compound  case  theory  remark  result
bare MgO(100)  one impact of a neutral 15 eV Ar atom, incident along the normal, aimed at a point 0.1 Å from the highest Mg atom, on a line that passes 0.10 Å from Mg at the top and 0.09 Å from O 2.1 Å below the top, slab at 0 K  r²SCAN molecular dynamics  one trajectory, not a mean  largest depth attained by Ar along the inward normal from the uppermost host atom (negative above it) -1.16 angstrom; minimum over time of the distance from the projectile to the nearest Mg atom 1.63 angstrom; minimum over time of the distance from the projectile to the nearest O atom 2.41 angstrom
a-SiO₂ with F (reconstructed)  one impact of a neutral 25 eV Ar atom, incident along the normal, aimed at a point 0.1 Å from the highest atom, which is F, on a line that passes 0.10 Å from F 0.8 Å above the top and 1.02 Å from Si 0.4 Å below the top, slab at 0 K  r²SCAN molecular dynamics  the slab is thin for this impact; one trajectory, not a mean; a learned potential made the glass  largest depth attained by Ar along the inward normal from the uppermost host atom (negative above it) 3.20 angstrom
initially adsorbate-free p(2×2) asymmetric-dimer Si(100) slab with Cl added at an areal density of 10.2 nm⁻²  one impact of a neutral 35 eV Ar atom, 0° incidence (along the normal), aimed 0.1 Å from the top Si atom, passing an Cl 1.0 Å above the top at 1.85 Å and an Si at the top at 0.10 Å, slab temperature 0 K  r²SCAN molecular dynamics  one trajectory, not a mean  largest depth attained by Ar along the inward normal from the uppermost host atom (negative above it) -1.15 angstrom; minimum over time of the distance from the projectile to the nearest Cl atom 2.07 angstrom; minimum over time of the distance from the projectile to the nearest Si atom 1.49 angstrom; maximum Si recoil energy in the slab 10.40 eV; maximum Cl recoil energy in the slab 4.92 eV
initially bare Cu(111), after adding 9.1 Cl per nm²  one impact of a neutral 35 eV Ar atom, incident along the normal, aimed at a point 0.1 Å from the middle of the widest gap between the top atoms, on a line that passes 0.09 Å from Cu 0.5 Å below the top and 1.39 Å from Cu 2.5 Å below the top, slab at 0 K  r²SCAN molecular dynamics  one trajectory, not a mean  largest depth attained by Ar along the inward normal from the uppermost host atom (negative above it) -0.65 angstrom; minimum over time of the distance from the projectile to the nearest Cl atom 3.01 angstrom; minimum over time of the distance from the projectile to the nearest Cu atom 1.30 angstrom; maximum Cu recoil energy in the slab 26.94 eV; maximum Cl recoil energy in the slab 0.31 eV
free monolayer of h-BN  one impact of a neutral 25 eV Ar atom, incident along the normal, aimed at a point 0.1 Å from the highest B atom, on a line that passes 0.10 Å from B at the top and 1.38 Å from N at the top, slab at 0 K  r²SCAN molecular dynamics  one trajectory, not a mean  largest depth attained by Ar along the inward normal from the uppermost host atom (negative above it) -0.87 angstrom; minimum over time of the distance from the projectile to the nearest B atom 1.39 angstrom; minimum over time of the distance from the projectile to the nearest N atom 1.98 angstrom; maximum B recoil energy in the slab 5.27 eV; maximum N recoil energy in the slab 3.55 eV
monolayer graphene in vacuum  one impact of a neutral 50 eV Ar atom, target at 0 K, bombarded at 75° to the normal, line of incidence 1.77 and 1.39 Å from two C atoms in the top surface plane  r²SCAN molecular dynamics  one trajectory, not a mean  largest depth attained by Ar along the inward normal from the uppermost host atom (negative above it) -1.94 angstrom; minimum over time of the distance from the projectile to the nearest C atom 2.07 angstrom; maximum C recoil energy in the slab 0.98 eV
reconstructed β-Si₃N₄(0001) without any termination  one impact of a neutral 35 eV Ar atom, perpendicular impact, aimed 1.78 Å laterally from a N atom lying 0.8 Å beneath the top and 0.46 Å from a Si atom 1.9 Å beneath the top, 0 K slab  r²SCAN molecular dynamics  one trajectory, not a mean  largest depth attained by Ar along the inward normal from the uppermost host atom (negative above it) 0.91 angstrom; minimum over time of the distance from the projectile to the nearest N atom 1.89 angstrom; minimum over time of the distance from the projectile to the nearest Si atom 1.49 angstrom; maximum Si recoil energy in the slab 8.45 eV; maximum N recoil energy in the slab 5.69 eV